Computed values

formula  case  method  remark  log10 k_fwd (k_fwd in s⁻¹, adsorbed reactant) at 250 °C
bare cubic TaN(100), distorted  reaction Hf(NMe2)4 → Hf(NMe2)3* + NMe2* (Hf(NMe2)4 = tetrakis(dimethylamido)hafnium) at a full inhibitor layer of aniline (bound by aniline → C6H6N* + ½ H2; 3.9 per nm²), 1.54 nm² cell, gas at 10 Pa  transition-state theory on optB88-vdW//r²SCAN+rVV10  not checked against measurements; a structure isn't fully relaxed; from a constrained structure, not a true saddle; its electronic state is in doubt; the ideal slab's distortion is peculiar to this cell; with estimated vibrations  -31.6
bare β-Mo2N(001)  reaction SiMe3(NMe2) → SiMe3* + NMe2* (SiMe3(NMe2) = (dimethylamino)trimethylsilane), 1.44 nm² cell, gas at 10 Pa  transition-state theory on rev-vdW-DF2//r²SCAN+rVV10  this method missed its lab check on sticking probabilities; its electronic state is in doubt; r2SCAN+rVV10's magnetism here may be an artefact; the path was followed in a higher electronic state; the slab has a lower form; with estimated vibrations  3.7